DFT results

SrHfO3 in P4/mbm by r2SCAN+SOC -> Eg (r2SCAN+SOC) 4.22 eV; vs measured: SrHfO3 (cubic perovskite, Pm-3m): band gap 6.1 eV